Simulation summary

When the Mo-Mn-Fe-Al compound MoMnFeAl (No. 216) is calculated with WC, the DOS within ~0.4 eV of EF is 0.638 states/eV per atom.
We ran r2SCAN on the (11-20) facet of ordered Cd0.6Hg0.4S0.2Te0.8 (No. 160) (slab thickness = 4.5 Å) and found that its E_surf is 0.18 J/m^2.
When the (10-11) facet of Y4SeS2 (No. 166) (slab thickness = 16.6 Å) is calculated with PBEsol, the E_surf is 1.21 J/m^2.
When a neutral Zn vacancy (site 2 of 4) in MgZn2S2Se (No. 156) (48-site supercell, all Δμ = 0 relative to the elemental phases) is calculated with AM05 (remark: doubtful: it includes the strain energy of another functional's geometry), the formation energy E_f is 3.89 eV.
We ran r2SCAN+SOC on WMoGe4 (P4/mmm) and found that its DOS within ~0.2 eV of EF is 0.197 states/eV per atom.
When a neutral Ni vacancy in magnesium cobalt nickel carbide MgCoNi2C (No. 123) (30-site supercell, all Δμ = 0 relative to the elemental phases) is calculated with MACE-MPA-0 (machine-learned potential), the formation energy E_f is 0.87 eV.
When the Ta-Pt compound Ta4Pt (No. 87) is calculated with PBEsol, the ΔEf is -0.28 eV per atom.
When the Co-Cu-Ni-Al compound Co3Cu2NiAl6 (No. 6) is calculated with vdW-DF-C09 (remark: doubtful), the DOS within ~0.4 eV of EF is 0.482 states/eV per atom.
We ran PBEsol on Sn substituting for Bi in Cs2Sr2AsBi (P4mm) (1 in 4) and found that its substitution energy E_sub is 1.51 eV.
When Tl2TeCl4I2 (No. 87) is calculated with PET-OMat-S (machine-learned potential), the ΔEf is -0.86 eV per atom.
When the (010) facet of scandium phosphide Sc3P2 (No. 62) (slab thickness = 5.6 Å) is calculated with r2SCAN+D3(BJ)-ATM, the DOS within ~0.2 eV of EF is 1.043 states/eV per atom.
When the (001) facet of In (No. 213) (slab thickness = 4.0 Å) is calculated with HSE06, the vacuum work function is 4.13 eV. Experimentally, In (I4/mmm) has a work function of 4.1 eV.